Computed values

According to r²SCAN on HSE06 geometries, a pair made of F at the O position and F at the O position in rutile titanium dioxide (charge +1, spin 1/2, about C1 symmetry, nucleus: Ti with 6 O at 1.86 to 2.03 Å, 2.87 Å from the atom with the most spin) (remark: hardly checked against measurements for such a metal; this charge is never the stable one; much of the isotropic part may be the PAW potential's error; the orbital term is left out, and may be large; in a test radical the isotropic part was over 25% off the all-electron value) has an isotropic HFCC of titanium-47 of 1.40 MHz.
According to hybrid DFT (HSE06), Ni on Ti's site in tetragonal SrTiO3 (I4/mcm) (charge -2, spin 1, about C4h symmetry, nucleus: Ti with 6 O at 1.82 to 2.05 Å, 3.85 Å from the atom with the most spin, mean of 6 alike) (remark: hardly checked against measurements for such a metal; some of the distortion may be the host's own) has an isotropic HFCC of titanium-47 of -2.18 MHz and a ⁴⁷Ti anisotropic hyperfine coupling b (A∥ = a + 2b) of -0.32 MHz.
According to r²SCAN on HSE06 geometries, a pair made of Be at the Si position and Ti at the Si position in 4H-silicon carbide (4H polytype, charge -1, spin 1/2, on the hexagonal site of Si and the quasi-cubic site of Si, about C1 symmetry, nucleus: Ti with 4 C at 1.95 to 2.06 Å, part of the defect, 4.42 Å from the atom with the most spin) (remark: transition-metal guests' couplings missed their lab check; in a test radical the isotropic part was over 25% off the all-electron value) has an isotropic HFCC of titanium-47 of -0.60 MHz and a ⁴⁷Ti anisotropic hyperfine coupling b (A∥ = a + 2b) of -0.60 MHz.